DFT results

| crystal | case | functional | remark | result |
|---|---|---|---|---|
| amorphous SiO2 with 4.1 OH per nm² | reaction O-H* + Mo(cht)(CO)3 → O-Mo(CO)3(cht·H)* (Mo(cht)(CO)3 = tricarbonyl(cycloheptatriene)molybdenum) at a full inhibitor layer of butylphosphonic acid (bound by BuPO3H2 + OH* → PC4H10O3* + H2O; 3.4 per nm²), 1.45 nm² cell, gas at 10 Pa | transition-state theory on rev-vdW-DF2//r2SCAN+rVV10 | not checked against measurements; an unconfirmed saddle; one patch of a glass that a learned potential made; the slab has a lower form; with estimated vibrations | log10 of the rate constant of the reaction from the adsorbed state in s⁻¹ (250 °C) -14.2 |
| amorphous Si3N4 with 4.3 NH2 and 4.3 NH per nm² | reaction [C2F3O2]* + MoO2Cl2 → Cl* + [C2F3O2]MoO2Cl at a full inhibitor layer of CF3COOH (bound by CF3COOH + NH2* → C2O2F3* + NH3; 3.4 per nm²), 1.16 nm² cell, gas at 10 Pa | transition-state theory on ωB97M-V//r2SCAN+rVV10 | not checked against measurements; its edge-sharing tetrahedra may be unusually reactive; one patch of a glass that a learned potential made; the slab has a lower form; with estimated vibrations | log10 of the rate constant of the reaction from the adsorbed state in s⁻¹ (400 °C) -2.6 |